Simulation summary

rock-salt hafnium nitride, uniaxial strain ε = +2.4% along [111] by r2SCAN meta-GGA → near-Fermi-level density of states (DOS, window half-width ≈ 0.2 eV) 0.298 states/eV per atom, avg. Fermi velocity vF 10.86 10⁵ m/s, E(ε) − E(0) 6.933 meV per atom, σ_uniaxial (tensile > 0) 7.761 GPa
tetragonal PtAuZn (I4mm) by DFT (PBEsol) → near-Fermi-level density of states (DOS, window half-width ≈ 0.2 eV) 0.282 states/eV per atom, avg. Fermi velocity vF 9.742 10⁵ m/s, Voigt–Reuss–Hill shear modulus 46.62 GPa, Hill Young's modulus EH 129.1 GPa, elastic modulus C11 268.6 GPa, elastic modulus C12 128.9 GPa
cubic Ba2AuCu (Fm-3m), keeping the Ca2AuCu lattice by LDA (VWN) → near-Fermi-level density of states (DOS, window half-width ≈ 0.2 eV) 0.771 states/eV per atom, avg. Fermi velocity vF 5.175 10⁵ m/s
cubic MgSc3O (Pm-3m) by r2SCAN-L → near-Fermi-level density of states (DOS, window half-width ≈ 0.2 eV) 0.542 states/eV per atom